First-principles data

Crystal, Symmetry, System, Method, Remark, Result
CaLaAgTe3, P21/m, "(110) surface, 7.7 Å film", HLE16, -, electron affinity 5.20 eV
(11-20) NaScS2 surface, R-3m, 7.4 Å thin film, r2SCAN, -, electron affinity 2.99 eV
AuCu4Ag2In2, C2/m, -, PET-OMat-S (machine-learned potential), -, Debye characteristic temperature from elastic data 194.4 K
(101) Zr4NiP surface, P4/mcc, 6.1 Å thin film, PBEsol, -, E_surf 1.93 J/m2
Ti5Ge3, Fmmm, "neutral missing Ti atom (11-fold site), supercell size: 32 atoms, chemical potential limit: Ti-rich", r²SCAN+D3(BJ)-ATM, -, formation enthalpy 2.73 eV
Zn4SnGeSi2As8, P1, -, AM05, doubtful: it includes the strain energy of another functional's geometry, formation energy from the elements -0.05 eV per atom
PbCd2SeTe2, Cm, -, HSE06, -, shortest interatomic distance 2.626 Å
(11-20) KScSe2 surface, R-3m, 5.9 Å thin film, r²SCAN+rVV10, -, E_vac − E_VBM 4.52 eV
V2MoFe, Fm-3m, -, LDA, -, N(E) within ~0.2 eV of E_F 0.642 states/eV per atom
Sc2Rh4ZnGa, P4/mmm, "neutral Rh on the Sc site (site 1 of 2), 32-atom supercell", PBEsol, -, N(E) within ~0.4 eV of E_F 0.425 states/eV per atom
germanium(IV) selenide, I-42d, "Mn on the Ge site, 1 out of 16", r2SCAN, -, "lattice parameter along the a axis 5.942 Å; unit-cell edge length c 9.514 Å; doped-site bond distance d_avg, averaged over the 4 nearest neighbours 2.370 Å; lattice volume change on a per-atom basis -0.784 %"
SrCu3, R-3m, "Ag on the Cu site (site 1 of 2), 1 out of 24", PBEsol, -, ΔE_sub 0.05 eV
(001) PtCu2 surface, I41/amd, 5.6 Å thin film, HSE12s, -, N(E) within ~0.2 eV of E_F 0.246 states/eV per atom
Y2Ru4BCP2, C2/m, -, LDA, doubtful: it includes the strain energy of another functional's geometry, formation energy from the elements -0.72 eV per atom
V6Mo, R-3, "(11-20) surface, 11.1 Å film", r2SCAN, -, N(E) within ~0.2 eV of E_F 1.431 states/eV per atom
calcium triphosphide, -, "(110) film, ~11 Å thick, outermost P replaced by As", r2SCAN, -, N(E) within ~0.2 eV of E_F 0.413 states/eV per atom
NaSc2BiO6, R3, -, HSE06, doubtful, computed largest E_g near the Fermi energy 3.508 eV
CaPtGe, P31m, "Sn substituting for Ge, 1 in 9", r²SCAN+SOC, -, N(E) within ~0.4 eV of E_F 0.405 states/eV per atom
CsFeMo2O8, P-3, -, PBEsol, not the ground state, highest spin magnetic moment among all atomic sites 3.885 μB
In3Ti2SnO6, C2/m, -, PBEsol, -, N(E) within ~0.4 eV of E_F 0.389 states/eV per atom; degree of spin polarisation around E_F 13.02 %; arithmetic mean of the Voigt and Reuss shear moduli 55.28 GPa; polycrystalline Young's modulus (Hill) 144.9 GPa; maximum phonon frequency at Γ (simulation cell) 572.9 cm^-1; highest spin magnetic moment among all atomic sites 0.425 μB
Ag3CuAl2, -, "(110) film, ca. 9 Å thick, in the ordered crystal's own setting, outermost Ag sites occupied by Pt", HISS, doubtful, work function Φ 4.60 eV
Sc2InS, R-3m, -, PBEsol, -, N(E) within ~0.4 eV of E_F 0.499 states/eV per atom
orthorhombic palladium monosilicide, -, "As on the Si site, 1 out of 16", r²SCAN+rVV10, -, N(E) within ~0.4 eV of E_F 0.279 states/eV per atom
trimanganese dinitride, -, "(101) film, slab thickness of about 11 Å", vdW-DF-C09, not the ground state, N(E) within ~0.2 eV of E_F 0.971 states/eV per atom; degree of spin polarisation around E_F 10.04 %; highest spin magnetic moment among all atomic sites 2.216 μB